## Sn3CaO4, isolated sheet, ε_biax = +2% in plane
HSE06@PBE results
remark: doubtful
ionization potential: 5.68 eV

## ordered W0.5Mo0.5S2, isolated sheet, at the lattice parameters of WMoSe4
GGA-PBEsol results
ionization potential: 5.63 eV

## lead(II) selenide (PbSe), isolated sheet, uniaxial strain εyy = +1%, y in-plane and ⊥ shortest lattice vector
rVV10 results
ionization potential: 4.63 eV

## ordered GaSe0.75S0.25, isolated sheet
GGA-PBE results
remark: doubtful
ionization potential: 5.86 eV